First-principles data

compound  symmetry  system  method  result  measured
beryllium fluoride (BeF2)  I-4  treated as non-magnetic  r2SCAN+rVV10  crystal density 1.43 g/cm³; cohesive energy 5.36 eV/atom  BeF2 (amorphous, vitreous): density 2 g/cm³; BeF2 (phase not stated): cohesive energy 5.13 eV per atom (heats of formation)
LaMg3Sb3  P63/mmc  -  r2SCAN+rVV10  crystal density 4.44 g/cm³; energy above the convex hull of competing phases 18 meV/atom; cohesive energy 3.35 eV/atom  -
Ni2TaTe2  Pnma  -  DFT (PBE)  heat of formation -0.37 eV/atom  -
FeCo3  Pm-3m  -  DFT (r2SCAN)  heat of formation -0.01 eV/atom  -
LiBeSb  P63mc  -  HSEsol  calculated energy band gap 1.25 eV  -
Eu2VI4Br2  C2/m  -  DFT (PBE)  largest site-resolved magnetic moment 6.85 μ_B; saturation magnetization 0.51 T; E(lowest non-FM order) − E(FM) 0.0 meV per magnetic atom  -
KZnAlAs2  P3m1  -  hybrid DFT (HSE06)  calculated direct band gap 1.33 eV  -
Ba2H3I  P-3m1  -  hybrid DFT (HSE06)  calculated energy band gap 3.15 eV  -